Simulation summary

amorphous SiO₂ surface with an OH density of 4.1 nm⁻², reaction O-H* + Hf(MeCp)2Me(OMe) → O-Hf(MeCp)2Me* + MeOH (Hf(MeCp)2Me(OMe) = methoxo(methyl)bis(methylcyclopentadienyl)hafnium) at a full inhibitor layer of acetic acid (bound by AcOH + OH* → C2H3O2* + H2O; 3.4 per nm²), 1.45 nm² cell, gas at 10 Pa / transition-state theory on rev-vdW-DF2//r2SCAN+rVV10 (remark: not checked against measurements; a spectator ligand has slipped on or left its metal; from a constrained structure, not a true saddle; one patch of a glass that a learned potential made; the slab has a lower form; with estimated vibrations) / log10 of net reaction events per site per second at 150 °C, disregarding competing reactions -21.5 / log10 of net reaction events per site per second at 250 °C, disregarding competing reactions -18.3 / log10 of net reaction events per site per second at 350 °C, disregarding competing reactions -16.2
amorphous Si₃N₄ with 4.3 NH₂ and 4.3 NH per 100 Å² of surface, reaction N-H* + Ru(EtCp)2 → N-Ru(EtCp)* + EtCpH (Ru(EtCp)2 = bis(ethylcyclopentadienyl)ruthenium) at a full inhibitor layer of acetylacetone (enol) (bound by Hacac + NH2* → C5H7O2* + NH3; 3.4 per nm²), 1.16 nm² cell, gas at 10 Pa / transition-state theory on r2SCAN+rVV10 (remark: not checked against measurements; from a constrained structure, not a true saddle; its edge-sharing tetrahedra may be unusually reactive; one patch of a glass that a learned potential made; the final products' energy is unknown; the slab has a lower form; with estimated vibrations) / log10 of net reaction events per site per second at 150 °C, disregarding competing reactions -68.8 / log10 of net reaction events per site per second at 250 °C, disregarding competing reactions -56.0 / log10 of net reaction events per site per second at 350 °C, disregarding competing reactions -47.2